Relaxed structures from a DFT study of these cases:
- the Al-F pair (Al on Ir's site and F off-centre on a vacant Ir site) in Ir (Fm-3m); 108-site supercell
- Al on Ir's site in Ir (Fm-3m); 108-site supercell
- F off-centre on a vacant Ir site in Ir (Fm-3m); 108-site supercell

They can include metastable forms, forms that only their symmetry keeps from distorting, and reference structures, such as a clean host or a free molecule. Many lattices were held, and may come from another functional. Learned potentials proposed many of the starting structures, and made any amorphous part.

A supercell with interstitial F (1 F and 108 Ir atoms), relaxed in r2SCAN:
109
Lattice="0 -11.5579 0 -11.5579 0 0 0 0 -11.5579" pbc="T T T"
Ir -9.632 -7.705 -9.889
Ir -5.748 -7.705 -9.657
Ir -1.957 -7.705 -9.657
Ir -9.632 -3.822 -9.657
Ir -9.632 -0.031 -9.657
Ir -11.541 -9.615 -9.615
Ir -7.722 -9.615 -9.615
Ir -3.853 -9.642 -9.642
Ir -11.541 -5.796 -9.615
Ir -7.722 -5.796 -9.615
Ir -3.853 -5.769 -9.642
Ir -5.774 -3.848 -9.635
Ir -1.931 -3.848 -9.635
Ir -7.695 -1.926 -9.642
Ir -3.853 -1.926 -9.621
Ir -0.01 -1.926 -9.642
Ir -5.774 -0.005 -9.635
Ir -1.931 -0.005 -9.635
Ir -9.632 -9.889 -7.705
Ir -5.748 -9.657 -7.705
Ir -1.957 -9.657 -7.705
F -9.632 -7.705 -7.705
Ir -7.448 -7.705 -7.705
Ir -3.853 -7.705 -7.705
Ir -0.258 -7.705 -7.705
Ir -5.748 -5.754 -7.705
Ir -1.957 -5.754 -7.705
Ir -9.632 -5.521 -7.705
Ir -3.853 -3.851 -7.705
Ir -7.68 -3.822 -7.705
Ir -0.025 -3.822 -7.705
Ir -9.632 -1.926 -7.705
Ir -5.777 -1.926 -7.705
Ir -1.928 -1.926 -7.705
Ir -7.68 -0.031 -7.705
Ir -3.853 -0.002 -7.705
Ir -0.025 -0.031 -7.705
Ir -11.541 -9.615 -5.796
Ir -7.722 -9.615 -5.796
Ir -3.853 -9.642 -5.769
Ir -5.748 -7.705 -5.754
Ir -1.957 -7.705 -5.754
Ir -11.541 -5.796 -5.796
Ir -7.722 -5.796 -5.796
Ir -3.853 -5.769 -5.769
Ir -9.632 -3.822 -5.754
Ir -5.774 -3.848 -5.775
Ir -1.931 -3.848 -5.775
Ir -7.695 -1.926 -5.769
Ir -3.853 -1.926 -5.789
Ir -0.01 -1.926 -5.769
Ir -9.632 -0.031 -5.754
Ir -5.774 -0.005 -5.775
Ir -1.931 -0.005 -5.775
Ir -9.632 -7.705 -5.521
Ir -3.853 -7.705 -3.851
Ir -3.853 -3.85 -3.85
Ir -9.632 -1.926 -3.851
Ir -5.776 -1.926 -3.85
Ir -1.929 -1.926 -3.85
Ir -3.853 -0.003 -3.85
Ir -9.632 -9.657 -3.822
Ir -5.774 -9.635 -3.848
Ir -1.931 -9.635 -3.848
Ir -7.68 -7.705 -3.822
Ir -0.025 -7.705 -3.822
Ir -9.632 -5.754 -3.822
Ir -5.774 -5.775 -3.848
Ir -1.931 -5.775 -3.848
Ir -7.702 -3.848 -3.848
Ir -0.004 -3.848 -3.848
Ir -7.702 -0.005 -3.848
Ir -0.004 -0.005 -3.848
Ir -7.695 -9.642 -1.926
Ir -3.853 -9.621 -1.926
Ir -0.01 -9.642 -1.926
Ir -9.632 -7.705 -1.926
Ir -5.777 -7.705 -1.926
Ir -1.928 -7.705 -1.926
Ir -7.695 -5.769 -1.926
Ir -3.853 -5.789 -1.926
Ir -0.01 -5.769 -1.926
Ir -9.632 -3.851 -1.926
Ir -5.776 -3.85 -1.926
Ir -1.929 -3.85 -1.926
Ir -11.548 -1.926 -1.926
Ir -7.715 -1.926 -1.926
Ir -3.853 -1.926 -1.926
Ir -9.632 -0.002 -1.926
Ir -5.776 -0.003 -1.926
Ir -1.929 -0.003 -1.926
Ir -9.632 -9.657 -0.031
Ir -5.774 -9.635 -0.005
Ir -1.931 -9.635 -0.005
Ir -7.68 -7.705 -0.031
Ir -3.853 -7.705 -0.002
Ir -0.025 -7.705 -0.031
Ir -9.632 -5.754 -0.031
Ir -5.774 -5.775 -0.005
Ir -1.931 -5.775 -0.005
Ir -3.853 -3.85 -0.003
Ir -7.702 -3.848 -0.005
Ir -0.004 -3.848 -0.005
Ir -9.632 -1.926 -0.002
Ir -5.776 -1.926 -0.003
Ir -1.929 -1.926 -0.003
Ir -7.702 -0.005 -0.005
Ir -3.853 -0.003 -0.003
Ir -0.004 -0.005 -0.005

A supercell with Al in place of Ir and F in place of Ir (1 Al, 1 F and 106 Ir atoms), relaxed in r2SCAN:
108
Lattice="0 -11.5579 0 -11.5579 0 0 0 0 -11.5579" pbc="T T T"
Ir -7.708 -3.843 -11.556
Ir -5.789 -1.923 -11.556
Ir -7.734 -11.552 -11.527
Ir -9.638 -1.898 -11.527
Al -0.099 -9.533 -9.73
Ir -5.799 -11.556 -9.633
Ir -7.693 -9.63 -9.637
Ir -3.843 -9.636 -9.633
Ir -9.625 -7.724 -9.635
Ir -5.774 -7.702 -9.633
Ir -1.937 -7.695 -9.637
Ir -11.553 -5.788 -9.633
Ir -7.692 -5.766 -9.634
Ir -3.874 -5.758 -9.631
Ir -1.929 -3.858 -9.633
Ir -9.634 -3.832 -9.633
Ir -5.786 -3.846 -9.63
Ir -7.738 -1.894 -9.629
Ir -3.866 -1.939 -9.634
Ir -0.002 -1.939 -9.637
Ir -1.908 -0.006 -9.635
F -10.422 -10.768 -9.261
Ir -5.773 -9.629 -7.705
Ir -1.899 -9.646 -7.726
Ir -11.543 -7.732 -7.726
Ir -7.685 -7.683 -7.704
Ir -3.842 -7.708 -7.706
Ir -9.63 -5.777 -7.707
Ir -5.778 -5.78 -7.697
Ir -1.924 -5.79 -7.706
Ir -3.852 -3.853 -7.697
Ir -0.003 -3.858 -7.705
Ir -7.708 -3.844 -7.707
Ir -9.631 -1.92 -7.72
Ir -5.787 -1.924 -7.707
Ir -1.949 -1.947 -7.704
Ir -7.712 -0.001 -7.72
Ir -3.854 -0.001 -7.707
Ir -9.524 -9.568 -7.638
Ir -0.063 -0.108 -7.638
Ir -5.781 -11.556 -5.784
Ir -11.555 -9.634 -5.793
Ir -7.688 -9.633 -5.758
Ir -3.855 -9.634 -5.776
Ir -9.632 -7.704 -5.776
Ir -5.771 -7.703 -5.775
Ir -1.92 -7.711 -5.786
Ir -11.556 -5.776 -5.776
Ir -7.704 -5.772 -5.773
Ir -3.849 -5.783 -5.783
Ir -9.634 -3.851 -5.784
Ir -5.781 -3.851 -5.783
Ir -1.929 -3.86 -5.775
Ir -11.557 -1.943 -5.758
Ir -7.704 -1.928 -5.78
Ir -3.86 -1.928 -5.773
Ir -9.623 -0.009 -5.8
Ir -1.928 0 -5.776
Ir -9.632 -9.635 -3.852
Ir -1.927 -9.633 -3.856
Ir -11.557 -7.704 -3.856
Ir -7.703 -7.694 -3.852
Ir -3.852 -7.703 -3.855
Ir -5.776 -5.776 -3.852
Ir -1.929 -5.779 -3.855
Ir -7.704 -3.853 -3.852
Ir -3.855 -3.855 -3.852
Ir -9.629 -1.929 -3.851
Ir -5.779 -1.928 -3.852
Ir -1.937 -1.928 -3.852
Ir -11.555 0 -3.852
Ir -7.703 -0.003 -3.851
Ir -5.773 -9.628 -3.85
Ir -9.631 -5.768 -3.847
Ir -0.004 -3.858 -3.85
Ir -3.864 -0.001 -3.847
Ir -7.693 -9.629 -1.938
Ir -3.858 -9.629 -1.935
Ir -0.001 -9.631 -1.919
Ir -9.631 -7.703 -1.927
Ir -5.777 -7.703 -1.931
Ir -1.925 -7.707 -1.93
Ir -7.706 -5.775 -1.929
Ir -3.853 -5.779 -1.928
Ir -0.003 -5.774 -1.935
Ir -1.928 -3.854 -1.931
Ir -9.631 -3.84 -1.913
Ir -5.783 -3.848 -1.923
Ir -7.709 -1.923 -1.923
Ir -3.856 -1.925 -1.929
Ir -0.002 -1.939 -1.938
Ir -9.627 -0.004 -1.902
Ir -5.792 -0.001 -1.913
Ir -1.929 -0.001 -1.927
Ir -9.61 -9.622 -0.045
Ir -5.778 -9.628 -0.003
Ir -1.932 -9.636 -0.005
Ir -11.554 -7.699 -0.005
Ir -7.703 -7.702 -0.002
Ir -3.851 -7.7 -0.003
Ir -9.628 -5.778 -0.003
Ir -5.777 -5.773 -0.009
Ir -1.931 -5.781 -0.003
Ir -3.859 -3.854 -0.009
Ir -0.003 -3.853 -0.003
Ir -1.93 -1.929 -0.002
Ir -3.853 -0.004 -0.003
Ir -0.01 -0.022 -0.045

A supercell with Al in place of Ir and F in place of Ir (1 Al, 1 F and 106 Ir atoms), relaxed in r2SCAN:
108
Lattice="0 -11.5579 0 -11.5579 0 0 0 0 -11.5579" pbc="T T T"
Ir -7.695 -11.548 -11.556
Ir -7.705 -7.702 -11.554
Ir -1.935 -5.792 -11.556
Ir -9.642 -9.633 -11.548
Ir -1.918 -9.635 -11.548
Ir -0.002 -7.714 -11.55
F -11.182 -2.291 -10.007
Ir -5.776 -11.555 -9.629
Ir -9.621 -11.533 -9.623
Al -0.001 -9.654 -9.63
Ir -7.72 -9.635 -9.632
Ir -3.832 -9.643 -9.631
Ir -9.64 -7.714 -9.63
Ir -5.773 -7.71 -9.632
Ir -1.924 -7.716 -9.63
Ir -7.717 -5.752 -9.632
Ir -3.856 -5.769 -9.632
Ir -0.004 -5.765 -9.628
Ir -9.591 -3.895 -9.591
Ir -1.946 -3.859 -9.624
Ir -5.777 -3.847 -9.63
Ir -7.723 -1.929 -9.627
Ir -3.836 -1.931 -9.63
Ir -1.917 -0.013 -9.633
Ir -7.702 -11.557 -7.701
Ir -9.642 -9.635 -7.714
Ir -5.778 -9.627 -7.703
Ir -1.915 -9.64 -7.716
Ir -7.7 -7.705 -7.705
Ir -3.855 -7.706 -7.703
Ir -0.001 -7.716 -7.708
Ir -9.634 -5.792 -7.697
Ir -5.778 -5.786 -7.703
Ir -1.929 -5.784 -7.703
Ir -7.693 -3.851 -7.693
Ir -3.851 -3.852 -7.702
Ir -0.007 -3.859 -7.686
Ir -9.632 -1.912 -7.692
Ir -5.776 -1.925 -7.699
Ir -1.898 -1.923 -7.733
Ir -3.848 -0.002 -7.704
Ir 0.001 -0.013 -7.715
Ir -7.703 -9.63 -5.771
Ir -3.857 -9.635 -5.775
Ir 0 -9.643 -5.799
Ir -9.629 -7.702 -5.78
Ir -5.778 -7.704 -5.776
Ir -1.928 -7.706 -5.777
Ir -7.707 -5.78 -5.774
Ir -3.852 -5.777 -5.78
Ir 0 -5.769 -5.776
Ir -9.629 -3.854 -5.777
Ir -5.78 -3.855 -5.778
Ir -1.929 -3.852 -5.78
Ir -7.711 -1.927 -5.782
Ir -3.842 -1.926 -5.79
Ir -0.002 -1.931 -5.795
Ir -9.63 0 -5.78
Ir -5.779 -0.001 -5.774
Ir -1.927 -0.002 -5.783
Ir -0.003 -11.555 -3.855
Ir -9.63 -9.631 -3.851
Ir -5.778 -9.63 -3.853
Ir -1.928 -9.627 -3.854
Ir -7.705 -7.703 -3.853
Ir -3.855 -7.704 -3.854
Ir 0.001 -7.71 -3.859
Ir -9.633 -5.781 -3.85
Ir -5.779 -5.777 -3.853
Ir -1.929 -5.786 -3.854
Ir -3.853 -3.855 -3.851
Ir -0.002 -3.847 -3.855
Ir -9.631 -1.925 -3.854
Ir -5.773 -1.928 -3.858
Ir -1.933 -1.925 -3.856
Ir -7.699 -0.002 -3.852
Ir -3.858 -0.001 -3.853
Ir -7.703 -3.85 -3.849
Ir -1.93 -11.557 -1.93
Ir -9.633 -11.548 -1.937
Ir -7.698 -9.624 -1.933
Ir -3.861 -9.63 -1.929
Ir 0 -9.635 -1.912
Ir -9.635 -7.702 -1.926
Ir -5.778 -7.703 -1.927
Ir -1.927 -7.705 -1.932
Ir -7.705 -5.782 -1.927
Ir -3.858 -5.78 -1.925
Ir 0 -5.752 -1.914
Ir -9.627 -3.855 -1.931
Ir -5.782 -3.85 -1.928
Ir -1.938 -3.851 -1.938
Ir -7.726 -1.924 -1.906
Ir -3.85 -1.927 -1.921
Ir -0.005 -1.929 -1.909
Ir -5.779 -0.002 -1.932
Ir -0.009 -11.533 -0.01
Ir -5.781 -9.631 -0.001
Ir -3.851 -7.702 -0.003
Ir -9.629 -5.786 -0.002
Ir -5.781 -5.781 0.001
Ir -7.7 -3.855 -0.004
Ir -3.854 -3.854 -0.003
Ir -0.04 -3.895 -0.041
Ir -9.597 -1.881 -0.035
Ir -5.777 -1.925 0
Ir -1.94 -1.912 0.001
Ir -3.852 0 -0.001

A supercell with Al in place of Ir and F in place of Ir (1 Al, 1 F and 106 Ir atoms), relaxed in r2SCAN:
108
Lattice="0 -11.5579 0 -11.5579 0 0 0 0 -11.5579" pbc="T T T"
Ir -5.755 -9.657 -11.556
Ir -9.634 -9.629 -11.555
Ir -1.913 -9.616 -11.555
Ir -7.696 -7.718 -11.555
Ir -0.004 -7.715 -11.554
Ir -9.625 -5.787 -11.557
F -3.423 -0.374 -11.144
Ir -9.635 -11.55 -9.633
Ir -5.798 -11.552 -9.629
Ir -1.863 -11.472 -9.604
Al -11.538 -9.622 -9.634
Ir -7.714 -9.631 -9.631
Ir -3.854 -9.609 -9.626
Ir -9.642 -7.713 -9.631
Ir -5.78 -7.706 -9.632
Ir -1.92 -7.71 -9.628
Ir -7.7 -5.77 -9.628
Ir -3.861 -5.775 -9.635
Ir 0 -5.784 -9.634
Ir -9.637 -3.853 -9.636
Ir -5.793 -3.867 -9.634
Ir -1.928 -3.853 -9.631
Ir -3.913 -1.976 -9.587
Ir -7.701 -1.935 -9.633
Ir 0 -1.915 -9.631
Ir -3.856 -11.556 -7.73
Ir -0.017 -11.552 -7.732
Ir -9.642 -9.632 -7.707
Ir -5.781 -9.631 -7.701
Ir -1.927 -9.618 -7.691
Ir -7.708 -7.705 -7.709
Ir -3.85 -7.705 -7.707
Ir -0.003 -7.706 -7.711
Ir -9.632 -5.781 -7.706
Ir -5.781 -5.78 -7.694
Ir -1.929 -5.775 -7.704
Ir -7.713 -3.854 -7.702
Ir 0 -3.853 -7.705
Ir -3.854 -3.838 -7.719
Ir -9.636 -1.921 -7.703
Ir -5.793 -1.925 -7.689
Ir -1.928 -1.922 -7.705
Ir -7.707 0 -7.708
Ir -11.551 -9.63 -5.784
Ir -7.702 -9.629 -5.77
Ir -3.862 -9.628 -5.767
Ir -9.63 -7.703 -5.78
Ir -5.781 -7.698 -5.777
Ir -1.925 -7.703 -5.78
Ir -7.708 -5.782 -5.78
Ir -3.852 -5.785 -5.773
Ir 0 -5.771 -5.773
Ir -9.63 -3.851 -5.779
Ir -5.781 -3.86 -5.778
Ir -1.932 -3.852 -5.783
Ir -7.707 -1.929 -5.78
Ir -3.854 -1.923 -5.779
Ir 0.001 -1.929 -5.778
Ir -9.624 -0.001 -5.774
Ir -5.782 0 -5.776
Ir -1.931 0.001 -5.779
Ir -9.629 -9.628 -3.857
Ir -1.927 -9.631 -3.851
Ir -0.003 -7.703 -3.854
Ir -9.627 -5.78 -3.855
Ir -5.781 -5.781 -3.856
Ir -1.927 -5.774 -3.854
Ir -3.854 -3.851 -3.853
Ir 0 -3.853 -3.859
Ir -7.707 -3.849 -3.853
Ir -9.63 -1.93 -3.853
Ir -5.779 -1.927 -3.852
Ir -1.928 -1.928 -3.855
Ir -0.001 0 -3.853
Ir -5.777 -9.634 -3.846
Ir -7.701 -7.706 -3.849
Ir -3.851 -7.713 -3.843
Ir -7.693 -0.003 -3.844
Ir -3.855 -0.002 -3.831
Ir -9.625 -11.556 -1.93
Ir -1.922 -11.55 -1.946
Ir -3.854 -9.654 -1.908
Ir -11.553 -9.628 -1.92
Ir -7.69 -9.636 -1.932
Ir -9.629 -7.701 -1.926
Ir -5.778 -7.708 -1.925
Ir -1.927 -7.703 -1.928
Ir -11.553 -5.773 -1.934
Ir -7.709 -5.781 -1.928
Ir -3.854 -5.785 -1.93
Ir -9.627 -3.86 -1.928
Ir -5.781 -3.858 -1.928
Ir -1.931 -3.865 -1.936
Ir -11.544 -1.931 -1.945
Ir -7.704 -1.925 -1.926
Ir -3.859 -1.929 -1.943
Ir -5.749 -0.007 -1.896
Ir -1.887 -1.965 -0.05
Ir -0.016 -11.55 -0.006
Ir -3.851 -7.728 -0.003
Ir -5.782 -5.783 -0.006
Ir -1.931 -5.783 -0.002
Ir -7.704 -3.853 -0.002
Ir -3.86 -3.83 -0.007
Ir -0.019 -3.834 -0.001
Ir -9.629 -1.922 -0.003
Ir -5.79 -1.925 -0.01
Ir -7.686 0 -0.002
